DFT results

Compound & Symmetry & Functional & Result \\
\hline
Pr$_{2}$Ni$_{2}$Ag(010) surface & Cmmm, #65 & DFT (r2SCAN) & adsorption energy of F by r2SCAN -2.549 eV \\
Fe$_{30}$Pd$_{23}$ & R$\bar{3}$, #148 & DFT (r2SCAN) & volume 13.5 Å³ per atom \\